DFT results

According to r2SCAN+rVV10, the reaction PH3(g) + Cl* → PH2* + HCl(g) (exchange with a surface group; the molecule's H atom bonds to the surface group's Cl atom, and the rest of the molecule stays on the surface) at a surface In atom at the trench's edge on InAs (001) (beta2(2x4) reconstruction, otherwise clean) (neighbouring As capped by H, 2.96 nm² simulation cell) (remark: not checked against measurements) has a precursor-state adsorption energy before reaction (negative = bound) of -0.83 eV, an overall reaction energy, from separated reactants to separated products of 1.11 eV, a ΔE<sub>rxn</sub> from the separated reactants to the separated products, at the most favourable site found of 0.69 eV, an energy of the adsorbed products relative to the separated reactants, before desorption of 0.49 eV and a product desorption energy of 0.62 eV.